Calculated properties

| formula | symmetry | system | method | result |
|---|---|---|---|---|
| β-Ga2O3 | C2/m | substitutional Al on the Ga site neighboring substitutional Li on the Ga site, charge -1, spin 1/2, on the Ga site with 4 O at a mean 1.84 Å and the Ga site with 6 O at a mean 2.00 Å, about C1 symmetry, nucleus: Ga with 6 O at 1.84 to 2.15 Å, 4.28 Å from the atom with the most spin | PBEsol on HSE06 geometries | ⁶⁹Ga quadrupole coupling constant -25.8 MHz; Voronoi atomic spin population ρ 0.000 electrons |
| wurtzite GaN | P63mc | As on N's site next to Mn on Ga's site, charge +1, spin 3/2, about Cs symmetry, nucleus: Ga with 4 N at 1.92 to 1.98 Å, 2.88 Å from the atom with the most spin | DFT-HSE06 | ⁶⁹Ga quadrupole coupling constant 16.9 MHz; quadrupolar asymmetry parameter η_Q 0.67; Voronoi atomic spin population ρ 0.003 electrons; N_s↑ − N_s↓ in the atom's PAW sphere 0.003 electrons; p-projected spin magnetization within the atom's PAW sphere 0.001 electrons |